Simulation summary

With r2SCAN, we obtain for an O atom (bonded to 1 In, 1 Ga and 2 Zn; 3.23 Å from the defect) at interstitial H (charge +1; as a hydroxyl; nearest metals In at 2.4 Å, In at 2.6 Å, Zn at 2.8 Å, Zn at 2.8 Å and Ga at 2.8 Å) in a-InGaZnO4 model prepared by cooling at 270 K/ps (remark: such values missed their lab check; a learned potential made the glass) a quadrupole coupling C_Q of ¹⁷O of -2.59 MHz and a field-gradient asymmetry η of 0.84.